DFT results

N lattice diffusion in face-centred cubic Cu / RPBE (remark: the same calculation in r2SCAN missed its lab check) / activation energy including any defect formation 0.86 eV
GB diffusion of N in the Σ5 (310)[001] symmetric tilt GB of fcc Ir / r²SCAN (remark: this method missed its lab check) / activation energy including any defect formation (along [001]) 0.89 eV / activation energy including any defect formation (along [1-30]) 1.02 eV / activation energy in the easiest direction minus the bulk's -1.37 eV / activation energy in the easiest direction minus the bulk's, plus the segregation energy -2.89 eV